Within r²SCAN, Ca3Cu3Si (C2/m) is found to have a lightness in the CIE L*a*b* color space of 80, an a* (CIELAB colour) of 1, a CIELAB b* of 8 and a CIELAB chroma of 8.

Sc₃P₂Te (P3̄m1) was studied in r²SCAN, where its lightness in the CIE L*a*b* color space equals 65, its a* (CIELAB colour) equals -1, its CIELAB b* equals -6 and its CIELAB chroma equals 6.

La₂IrAg (Pnma) was studied in r²SCAN, where its lightness in the CIE L*a*b* color space equals 75, its a* (CIELAB colour) equals 0.00, its CIELAB b* equals -1 and its CIELAB chroma equals 1.

Y₄RhAg₃ (P4/mmm) was studied in r²SCAN, where its lightness in the CIE L*a*b* color space equals 70, its a* (CIELAB colour) equals 6, its CIELAB b* equals 6 and its CIELAB chroma equals 9.